First-principles data

formula & space group & case & theory & remark & magnetic moment per atom [μ_B/atom] & experiment \\
\hline
orthorhombic KScRu$_2$O$_6$(100) & Imm2 & thickness t = 11.3 Å & HSE06 & - & 0.40 & - \\
Ir2Rh & - & (001) film, about 11 Å thick, with Co for the outermost Rh & r2SCAN & - & 0.37 & - \\
RhPtNi2 & P4mm & - & vdW-DF2 & - & 0.35 & - \\
monoclinic Ta$_5$Fe & C2/m & - & HSE06 & - & 0.15 & - \\
KFeAs & P4/nmm & - & PBEsol & - & 0.05 & - \\
orthorhombic MnCoGe & Cmcm & - & N12 & - & 1.06 & MnCoGe (TiNiSi type, Pnma): saturation moment per atom = 1.29 μB \\
La2NiTiO6 & R-3 & (11-20) surface, 8.3 Å film & PBEsol & not the ground state & 0.20 & - \\
cubic Nb$_2$MoCo(110) & Fm$\bar{3}$m & thickness t = 8.8 Å & HSE06 & - & 0.32 & - \\